First-principles data

compound & functional & d_Al–C of the adsorbed species [Å] & largest Al-I bond length inside the adsorbate [Å] \\
\hline
Al(EtCp)I2 adsorbed on Al/Ir-terminated IrAl(110) & rev-vdW-DF2 & 2.12 & 2.74 \\